Compound	Space group	Functional	Lowest optical phonon at the zone centre (negative if imaginary) [cm⁻¹]
YScInN3	I4mm, No. 107	DFT-PBE	85.97